Simulation summary

Ni₂AuGa (Cmmm) by r2SCAN -> lowest optical phonon at the zone centre (negative if imaginary) 37.82 cm⁻¹
Ga₇P₄As₂Sb (R3m) by PBEsol -> lowest optical phonon at the zone centre (negative if imaginary) 34.13 cm⁻¹, mean lattice thermal conductivity at 300 K 18.61 W/(m K), lattice thermal conductivity across the c axis at 300 K 22.35 W/(m K), lattice thermal conductivity along the c axis at 300 K 11.12 W/(m K), mean lattice thermal conductivity at 300 K with a single isotope of each element 19.12 W/(m K)
KNaIn₂I₄ (P2/m) by r2SCAN -> formation energy -1.1 eV/atom
Sc₃GaAl₂N₆ (P3̄m1) by PBEsol -> electron effective mass 0.40 m_e